At the DD-PBE0 on HSE06 geometries level, an Al dopant on a La site in hexagonal La₂O₃ (charge -1, spin 1/2, about Cs symmetry, nucleus: Al with 4 O at 1.79 to 1.81 Å, part of the defect, 3.92 Å from the atom with the most spin) (remark: the cell is far too small for this state; the isotropic part lacks core polarization) shows a ²⁷Al isotropic hyperfine coupling constant of 16.3 MHz and a ²⁷Al anisotropic hyperfine constant b (A∥ = a + 2b) of 0.40 MHz.